| crystal | symmetry | case | theory | remark | surface energy [J/m²] |
|---|---|---|---|---|---|
| Fr2SrCdAt6 | No. 87 | (101) face | r2SCAN+rVV10 | may be polar | 0.39 |
| LaFe3O6 | Iba2 | (101) surface | r2SCAN meta-GGA | - | 0.78 |
| ordered Cs0.25K0.5Li0.25Ge0.75Si0.25 | No. 62 | (101) face | r2SCAN meta-GGA | may be polar | 0.33 |
| HfCrP | Pnma | (013) surface | r2SCAN meta-GGA | - | 2.04 |
| HgZn2In4Se9 | No. 1 | (1-10) face | r2SCAN+rVV10 | - | 0.57 |
| BaCoO2 | No. 5 | (001) face | r2SCAN meta-GGA | - | 0.75 |
| ThPH | P63/mmc | (11-24) surface | DFT-LDA | - | 1.60 |
| MgAl2Se4 | I-4 | (101) surface | r2SCAN+rVV10 | may be polar | 0.68 |